DFT results

Crystal; Symmetry; Case; Method; Remark; Result
(11-20)-oriented ordered Mg0.5Zn0.5S surface; R3m; 3.9 Å film; DFT-PBEsol; -; ionization potential 6.40 eV
In3As2Sb; I-4m2; Se substituting for Sb, 1 in 5; DFT-PBEsol; doubtful; substitution energy E_sub -0.75 eV
Pt1 Se4 Sn1; P21/m; free-standing 2D crystal, 1 layer; HSE06@PBE; -; electron affinity 4.22 eV
ordered Sb2Se2.5S0.5; Pmn21; -; DFT-r2SCAN; -; directionally averaged hole effective mass (harmonic mean) 0.883 m_0
Hf2InC MAX phase; -; Ag_In defect, 1 in 8; r²SCAN+rVV10; -; density of states N(E) averaged over approximately E_F ± 0.4 eV 0.321 states/eV per atom
(10-10)-oriented ordered Ge0.75Si0.25 surface; P63mc; 3.4 Å film, hydrogen-capped; DFT (LDA); -; electron affinity 3.17 eV
Nb1 O4 Ti1; Cmmm; -; vdW-DF-C09; -; V/N 11.1 Å³/atom
NbMoS2Se2; P-6m2; Sb substituting for Mo, 1 in 4; r²SCAN+rVV10; doubtful: the cells may differ in a second way, such as a distortion that only some of them made, so their differences needn't come from the stated change; density of states N(E) averaged over approximately E_F ± 0.4 eV 0.506 states/eV per atom